Computed values

[rev-vdW-DF2] CHC(ads) → C2(ads) + H(ads) on Si-terminated C54-phase TiSi2(111) (remark: the surface itself rearranges): length of the breaking C-H bond in the transition state = 1.53 angstrom, magnitude of the TS imaginary frequency with the slab atoms held fixed = 959 1/cm, total net Bader charge of the adsorbed species in the TS geometry = -2.44 e, ZPE correction to Ea,fwd = -0.14 eV
[r²SCAN] a-In-Zn-O (cation ratio In:Zn = 1:1), Zn atom (bonded to 4 O; 2.67 Å from the defect) at interstitial H (charge -1; as a hydroxyl; nearest metals In at 2.6 Å, In at 2.6 Å, Zn at 2.7 Å, In at 2.7 Å and In at 2.9 Å) (remark: not checked against measurements; a learned potential made the glass; it may ionize in a larger cell; metals trap two of the electrons, and in HSE06 such forms are almost never as stable as charge +1; without the cell's charged background, about 0.2 eV higher per unit of positive charge; with the core hole its sign may differ): initial-state Zn 1s core-level shift (CLS) from the mean Zn binding energy in the defect-free film = 0.15 eV, initial-state contribution to the Zn 1s binding energy shift, referenced to the same atom with no defect present = 0.06 eV
[RPBE//r2SCAN+rVV10] CoCl2 (bulk) (R-3m), etch reaction CoCl2(s) + 2 PEt3(g) → CoCl2(PEt3)2(g) (remark: only r2SCAN+rVV10 has a lab check's verdict; another spin state is close in energy): energy of the overall reaction per atom removed = -1.26 eV
[HSE06-D3(BJ)//r2SCAN+rVV10] amorphous SiO2 surface bearing 4.1 OH groups per nm², reaction O-H* + HfCp(NMe2)3 → O-Hf(C5H5)(NMe2)2* + HNMe2 (HfCp(NMe2)3 = (cyclopentadienyl)tris(dimethylamido)hafnium) at a full inhibitor layer of 2,2,6,6-tetramethyl-3,5-heptanedione (enol) (bound by Hthd + OH* → C11H19O2* + H2O; 1.4 per nm²), less one molecule per cell,, 1.45 nm² of surface per supercell (remark: not checked against measurements; one patch of a glass that a learned potential made; the slab has a lower form): ΔEr for forming the adsorbed products from the non-interacting reactants = -1.80 eV, reaction energy to the fully separated products, referenced to the separated reactants = -1.68 eV